Simulation summary

hexagonal GaN, complex of a manganese atom occupying a gallium lattice site and a scandium atom occupying a gallium lattice site, charge -1, spin 5/2, about Cs symmetry, nucleus: Ga with 4 N at 1.90 to 1.96 Å, 3.19 Å from the atom with the most spin, mean of 2 alike by DFT-HSE06 -> nuclear quadrupole coupling constant (NQCC) of gallium-69 -13.0 MHz, asymmetry parameter of the electric-field-gradient (EFG) tensor 0.21, Voronoi spin population of the atom 0.010 electrons, spin-up minus spin-down s occupation in the atom's PAW sphere 0.002 electrons, l = 1 component of the spin population in the atom's PAW sphere 0.003 electrons, d-orbital spin population in the atom's PAW sphere 0.003 electrons
beta-Ga2O3 [C2/m], F on O's site next to Li on Ga's site, charge 0, spin 1/2, on the Ga site with 4 O at a mean 1.84 Å and the O site with 3 Ga at a mean 1.91 Å, about C1 symmetry, nucleus: Ga with 4 O at 1.83 to 1.86 Å, 3.33 Å from the atom with the most spin by DFT-HSE06 -> nuclear quadrupole coupling constant (NQCC) of gallium-69 16.0 MHz, asymmetry parameter of the electric-field-gradient (EFG) tensor 0.89, Voronoi spin population of the atom -0.002 electrons, spin-up minus spin-down s occupation in the atom's PAW sphere -0.001 electrons, l = 1 component of the spin population in the atom's PAW sphere -0.001 electrons
monoclinic indium gallium zinc oxide InGaZnO₄ [P2/m], tungsten atom occupying a gallium lattice site, Ga and Zn ordered in rows, charge +1, spin 1, about Cs symmetry, nucleus: Ga with 4 O at 1.88 to 1.90 Å, 3.19 Å from the atom with the most spin by DD-PBE0 on HSE06 geometries -> nuclear quadrupole coupling constant (NQCC) of gallium-69 -9.07 MHz, Voronoi spin population of the atom 0.017 electrons